First-principles data

1. cubic InP (100) covered by tetragonal InGaAs2 (001) [zincblende (100)], lattice match 2: r²SCAN+rVV10 work of separation per unit interface area 2.15 J m-2
2. tetragonal CdZnTe2 (100) [zincblende (110)] covered by orthorhombic La3TaO7 (001): r²SCAN+rVV10 work of separation per unit area 0.41 J m-2
3. rhombohedral GeTe (11-20) covered by tetragonal CuGaS2 (110): r²SCAN+rVV10 work of separation per unit area 0.46 J m-2
4. orthorhombic Si2N2O (100) covered by rhombohedral LiCoO2 (0001): r²SCAN+rVV10 work of separation per unit area 0.95 J m-2, interfacial dipole shift -2.29 eV
5. SiO2 (100) [I-42d] covered by rhombohedral BaTiF6 (01-12): r²SCAN+rVV10 work of separation per unit area 0.84 J m-2, interfacial dipole shift -0.58 eV
6. rhombohedral B (10-11) covered by trigonal SrMg2Bi2 (10-11): r²SCAN+rVV10 work of separation per unit area 1.57 J m-2, interfacial dipole shift -2.24 eV
7. tetragonal CdGeAs2 (110) covered by monoclinic La2Si2O7 (001): r²SCAN+rVV10 work of separation per unit area 0.46 J m-2
8. Ni(111) on TiO2(110) (rutile structure): r²SCAN+rVV10 (remark: this method failed a lab check: a work of adhesion's change between two substrates) interface separation energy 1.11 J m-2, work of adhesion W_ad (at most 2γ_metal) 1.11 J m-2, Young–Dupré contact angle 123 deg [experimental value: Ni on TiO2: work of adhesion = 1.76 J/m² (liquid metal, sessile drop)]